Computed values

ZnBeSe2 (I-42d) | DFT (r2SCAN) | heat of formation -0.9 eV per atom